Task: estimate the HSE06 result for Cd₂HgSb₄Zn (I2₁2₁2₁).
Answer: volume per atom 40.5 Å3/atom

Q: What does r2SCAN+DMFT at 600 K with a fixed double counting, paramagnetic, with an assumed rate for phonons give for FeGe₂Mn (P2₁) (double counting: fixed, bands: r2scan, kelvin: 600)?
A: The DMFT resistivity at 600 K is 237 micro-ohm cm.

Q: What does r²SCAN give for the BaCu₂(101̄1) surface (P6/mmm)?
A: The specific surface energy is 0.58 J/m².

Task: estimate the r2SCAN with the gap of HSE06, with independent particles result for Ba4La4AlTi7O21N3 (P1).
Answer: 193 nm refractive index (RI) of the film 2.19